{"compound": "Ba2UMg2As4", "space_group": "C2/m", "method": "r2SCAN+rVV10", "sizes of spin moments (with spin-orbit coupling, U) [μB]": 2.00}
{"compound": "RbTl2VI6", "space_group": "R3", "method": "r2SCAN+U+rVV10", "sizes of spin moments (with spin-orbit coupling, V) [μB]": 2.03, "net spin moment (with spin-orbit coupling) [μB per formula unit]": 2.01}